## Cd3Mg2S2Se3(010) [Cm], 8.4 Å thick layer
PBEsol+D3(BJ) results
remark: doubtful: it includes the strain energy of another functional's geometry
surface energy: 0.63 J/m2

## Al2O3 [Pbcn], Se substituting for O (site 1 of 2), 1 in 24
mBEEF results
calculated widest gap near the Fermi level: 4.617 eV
calculated gap between filled and empty levels: 4.617 eV
experiment: undoped Al2O3 (hR10, R-3c): band gap = 8.7 eV (ceramic, >99% purity)

## CoPt5Cu4 [P4/mmm]
EAM (force field) results
volume: 12.8 Å³/atom

## Ca6PtRh [P-31c], neutral Pt antisite on the Rh site, supercell of 32 atoms
HSE06 results
density of states within about 0.4 eV of the Fermi level: 0.468 states/eV per atom

## AsMnMo, (110) surface slab, roughly 8 angstroms thick, using the ordered phase's crystallographic axes, outermost manganese atoms replaced by chromium
PBEsol results
calculated band gap: 0.00 eV

## AgFeI4 [I-4], substitutional Se on the I site, with 5% selenium
HSE06 results
remark: not the ground state
net spin moment of the cell: 24 μB
largest spin moment on one atom: 3.796 μB

## CrCu2S4 [I-42m], two-dimensional structure, 1 layer thick
HSE06 results
calculated band gap: 1.25 eV

## AsSb3Sc4 [Cmmm], substitutional Se on the Sb site (site 2 of 2), sublattice concentration 1/12
r²SCAN+D3(BJ) results
density of states within about 0.4 eV of the Fermi level: 0.190 states/eV per atom

## Al5Ba4CaSn [P-6m2]
HISS results
remark: doubtful
density of states within about 0.4 eV of the Fermi level: 0.230 states/eV per atom

## Co3Ru(10-10) [P-3m1], 8.9 Å thick layer
HSE06 results
remark: doubtful: it includes the strain energy of another functional's geometry
surface energy: 2.10 J/m2

## InPd2Ti2(100) [P4/mbm], 11.0 Å thick layer
SOGGA results
remark: doubtful: it includes the strain energy of another functional's geometry
surface energy: 2.06 J/m2

## Al6Au3Sr2 [P31m], substitutional Ca on the Sr site, sublattice concentration 1/6
PBEsol results
substitution energy: -0.07 eV

## Co4P2Zr(001) [P42/mnm], 8.7 Å thick layer
r2SCAN results
calculated band gap: 0.00 eV

## copper(I) tetracyanoborate (CuBC4N4) [P-43m], substitutional F on the N site, sublattice concentration 1/16
LDA results
remark: doubtful: it includes the strain energy of another functional's geometry
substitution energy: 1.76 eV

## Si6Ge5C [P31m]
PBEsol results
volume: 19.0 Å³/atom

## Al4As3P(11-20) [P3m1], 4.0 Å thick layer
PET-OMat-S (machine-learned potential) results
surface energy: 0.58 J/m2

## plumbic oxide (PbO2) [I4/m], (100) surface plane, 11.2 Å thick layer
HSE06 results
calculated band gap: 0.89 eV
experiment: bulk PbO2 (β, P42/mnm): optical gap = 1.7 eV

## AlPtY4Zn2(11-20) [R-3m], 12.4 Å thick layer
BEEF-vdW results
work function: 3.71 eV

## BiCoSbY6 [P-6]
r2SCAN results
density of states within about 0.4 eV of the Fermi level: 1.083 states/eV per atom
energy of mixing from Y6CoBi2 and Y6CoSb2 in the P-62m structure: -0.358 meV/atom

## NaLiZnO2 [C2/m]
r²SCAN+D3(BJ) results
electron effective mass: 0.39 m_e

## 2H-vanadium(IV) selenide [P63/mmc], two-dimensional structure, layer count 3
r²SCAN+D3(BJ)-ATM results
magnetic moment: 0.33 μB/atom

## Hf2InN [R-3m], substitutional As on the N site, sublattice concentration 1/7
r2SCAN results
lattice constant a: 3.289 Å
lattice constant c: 22.40 Å
mean distance from the doped site to its 6 nearest neighbours: 2.499 Å
change in volume per atom: 4.365 %

## Hf5NiRu4(110) [P4/mmm], 9.0 Å thick layer
r2SCAN results
work function: 4.35 eV

## Ir2MgTa [P4/mmm], neutral Ta antisite on the Mg site, supercell of 32 atoms
r2SCAN results
mean outward shift of the defect site's first shell of neighbours: -0.030 Å
largest shift of a host atom: 0.077 Å